DFT results

gas-phase EI fragmentation YHCl$_{2}$ + e⁻ → [YCl$_{2}$]⁺ + H + 2e⁻ / r2SCAN-D4//ωB97X-D3(BJ) (remark: not checked against measurements) / reaction threshold energy from thermochemistry at 0 K 9.45 eV